Q: What does TASK give for AgAsCdO₄ (Fdd2)?
A: The theoretical excess of the least direct gap over the band gap in TASK is 0.15 eV.

Q: What does TASK give for AgCdVO4 (I-4)?
A: The theoretical excess of the least direct gap over the band gap in TASK is 0.25 eV.

Task: estimate the TASK result for Cl₃Li₂Na (Cmc2₁).
Answer: theoretical excess of the least direct gap over the band gap in TASK 0.00 eV

Task: estimate the TASK result for cristobalite-type BO₄P (I4̄).
Answer: theoretical excess of the least direct gap over the band gap in TASK 0.16 eV